Task: estimate the NEVPT2 result for magnesium antimonate in P-31m, trigonal.
Answer: Ni²⁺ ³T_1(F) absorption band energy 1.13 eV and Ni²⁺ ³T_1(P) band position 2.88 eV